Simulation summary

rutile TiO2 with 1 Ti replaced by Ga and 1 by V in a supercell of 16 formula units, most stable configuration found, cell and ions fully relaxed, Cm symmetry, ideal rutile axes (a ≤ b) by r2SCAN+rVV10 (remark: not checked against measurements; undoped rutile TiO2 comes out much too soft; includes local shifts around the defects) → average a-axis polar displacement of titanium atoms 0.010 Å, mean polar displacement Δ_Ti along b 0.010 Å, average polar shift of Ti in the c direction 0.018 Å